With r2SCAN+rVV10, we obtain for Na8I3Br4 [C2/m] a total m_s (with SOC) of 0.96 μB per formula unit.